Simulation summary

We ran r²SCAN on YAg3Ga [Pmmn] and found that its ωp is 4.63 eV, its √⟨v_F²⟩ is 6.59 ×10⁵ m/s, its ρ0λ product is 16.4 ×10⁻¹⁶ Ω m², its lowest plasma frequency ωp is 4.38 eV, its ħω_p (max) is 4.88 eV and its ρ0λ along the best axis is 14.7 ×10⁻¹⁶ Ω m².
We ran r²SCAN on YRuSn3 [I4mm] and found that its ωp is 3.64 eV, its √⟨v_F²⟩ is 5.83 ×10⁵ m/s, its ρ0λ product is 22.2 ×10⁻¹⁶ Ω m², its lowest plasma frequency ωp is 3.13 eV, its ħω_p (max) is 4.49 eV and its ρ0λ along the best axis is 14.8 ×10⁻¹⁶ Ω m².
When Ta2FeRh [P4/mmm] is calculated with r²SCAN, the ωp is 4.15 eV, the √⟨v_F²⟩ is 3.14 ×10⁵ m/s, the ρ0λ product is 10.1 ×10⁻¹⁶ Ω m², the lowest plasma frequency ωp is 2.52 eV, the ħω_p (max) is 4.76 eV and the ρ0λ along the best axis is 7.72 ×10⁻¹⁶ Ω m².
When Sc4NiSi8 [Pmm2] is calculated with r²SCAN, the ωp is 4.17 eV, the √⟨v_F²⟩ is 6.48 ×10⁵ m/s, the ρ0λ product is 19.5 ×10⁻¹⁶ Ω m², the lowest plasma frequency ωp is 1.99 eV, the ħω_p (max) is 5.22 eV and the ρ0λ along the best axis is 12.5 ×10⁻¹⁶ Ω m².
When SrPdGe3 [I4mm] is calculated with r²SCAN, the ωp is 5.07 eV, the √⟨v_F²⟩ is 7.90 ×10⁵ m/s, the ρ0λ product is 16.1 ×10⁻¹⁶ Ω m², the lowest plasma frequency ωp is 4.16 eV, the ħω_p (max) is 5.47 eV and the ρ0λ along the best axis is 14.5 ×10⁻¹⁶ Ω m².
We ran r²SCAN on Y6RuAg5 [Cmmm] and found that its ωp is 4.11 eV, its √⟨v_F²⟩ is 4.58 ×10⁵ m/s, its ρ0λ product is 14.2 ×10⁻¹⁶ Ω m², its lowest plasma frequency ωp is 3.69 eV, its ħω_p (max) is 4.42 eV and its ρ0λ along the best axis is 12.7 ×10⁻¹⁶ Ω m².
When HfNi4Cu [F-43m] is calculated with r²SCAN, the ωp is 3.94 eV, the √⟨v_F²⟩ is 3.51 ×10⁵ m/s and the ρ0λ product is 11.4 ×10⁻¹⁶ Ω m².
We ran r²SCAN on Mg4Pd3Pt [R-3m] and found that its ωp is 6.46 eV, its √⟨v_F²⟩ is 8.31 ×10⁵ m/s, its ρ0λ product is 10.4 ×10⁻¹⁶ Ω m², its lowest plasma frequency ωp is 6.37 eV, its ħω_p (max) is 6.50 eV and its ρ0λ along the best axis is 10.3 ×10⁻¹⁶ Ω m².